DFT results

Al(CH3CH(CH2)CH3)2* dissociation to Al(CH3CH(CH2)CH3)* + CH3CH(CH2)CH3* on the mixed Al/Co termination of CoAl(110) was studied in RPBE//rev-vdW-DF2 (remark: this method puts whole depositions too far uphill), where its reaction energy relative to isolated adsorbed species, without coadsorbate interactions equals -0.63 eV.

Within optB88-vdW//r²SCAN+rVV10, the reaction [S]* + HfCp2Me2 → Me* + [S]Hf(C5H5)2Me* (HfCp2Me2 = bis(cyclopentadienyl)dimethylhafnium) at a full inhibitor layer of butanethiol (bound by BuSH → C4H9* + S* + ½ H2; 2.7 per nm²) on clean (110) facet of W (1.48 nm² of surface per supercell) (remark: not checked against measurements; the separated products may be too high) is found to have an energy of the separated products relative to the separated reactants of 3.34 eV.

Within rev-vdW-DF2, the WBr5 + SiH3 → WBr4 + SiH3Br reaction with all species adsorbed on the Si-terminated (112) surface of the tetragonal phase of WSi2 (remark: this method puts whole depositions too far uphill; the surface itself rearranges) is found to have a reaction energy relative to isolated adsorbed species, without coadsorbate interactions of 0.66 eV.

the elementary step AlH(CH3O)* + * → AlH* + CH3O* on Al-terminated Al3Ta(110) was studied in rev-vdW-DF2 (remark: this method puts whole depositions too far uphill), where its reaction energy relative to isolated adsorbed species, without coadsorbate interactions equals 0.62 eV.